According to GGA-PBEsol, InH2F in P4/mmm (under uniaxial strain of +1.5% in the [001] direction, other dimensions fixed) has a DOS within ~0.2 eV of EF of 0.070 states/eV per atom, a strain energy of 2.235 meV/atom and a σ_uniaxial (tensile > 0) of 3.184 GPa.